Simulation summary

formula  symmetry  case  functional  remark  calculated bandgap energy [eV]
AsOF  Pna2$_{1}$, No. 33  -  HSE06+D3(BJ)  -  5.44
TiAg  P4/mmm, No. 123  -  HSE06  -  0.00
CdSiN$_{2}$  I$\bar{4}$2d, No. 122  -  HSE06  -  3.08
LiTlS  P3m1, No. 156  -  HSEsol  doubtful: the k-points may have missed a band edge, or a crossing of bands  1.85
Ga$_{3}$AlN$_{3}$As  P3m1, No. 156  shear strain of +1.2% between the [1$\bar{1}$00] and [11$\bar{2}$0] directions  HSE06  -  0.00
Sr$_{2}$MoH$_{2}$  Fmmm, No. 69  -  HSE06  -  0.00
CaTlSeI  R3m  -  AK13  -  3.62
ScTi$_{7}$  P$\bar{6}$m2, No. 187  -  r²SCAN-L  -  0.00
VNbP2  Pmc21  -  PBEsol  -  0.00
PdAuIn$_{2}$  P$\bar{3}$m1, No. 164  -  r²SCAN-L  -  0.00
BeHgCdSe$_{3}$  Imm2, No. 44  -  PBE0  -  1.91
AgCu$_{3}$O$_{2}$  P2, No. 3  in the unit cell of InCu$_{3}$O$_{2}$  HSE12  -  1.97
CsCuC2  P42/mmc  -  HSE06  -  2.82
Zn$_{2}$BiSbO$_{6}$  R$\bar{3}$, No. 148  -  HISS  -  4.34
Nb$_{3}$Ti$_{2}$Mo  Amm2, No. 38  in the unit cell of Nb$_{3}$W$_{2}$Mo  HSE06  -  0.00
BaY$_{3}$Pd  Pm$\bar{3}$m, No. 221  -  HSE06  -  0.00